DFT results

When monoclinic Pb₂Ge₇Si (space group Cm, monoclinic) is calculated with MACE-MPA-0 (machine-learned potential), the mean atomic volume is 26.1 Å^3/atom.
When Fe2Pd3Cu (space group P4/mmm) is calculated with SevenNet-l3i5 (machine-learned potential), the mean atomic volume is 13.9 Å^3/atom.
When Cu2ZnBr4 (space group I-42m) is calculated with BLYP, the mean atomic volume is 29.0 Å^3/atom.
We ran r2SCAN on rhombohedral BeCd₂ZnS₄ (space group R3m, rhombohedral) (+1.2% uniaxial strain along [11-20]) and found that its mean atomic volume is 21.1 Å^3/atom.